Calculated properties

Within a mean-field microkinetic model on rev-vdW-DF2 (worse than guessing on published processes), thermal ALD of Rh on Rh(111) from RhH(PF3)4, then O2, then NH3 (doses: 10 Pa for 2 s then 100 Pa for 10 s then 100 Pa for 10 s, with 5 s purges) (remark: this model missed its lab check; no growth of Rh, with solid RhO2 favoured; that may be false, as this functional puts deposition too far uphill; the precursor alone deposits more if its residues can form a compound; not yet steady) is found to have a net Rh deposition per ALD cycle at 200 °C of 0.13 atoms/nm².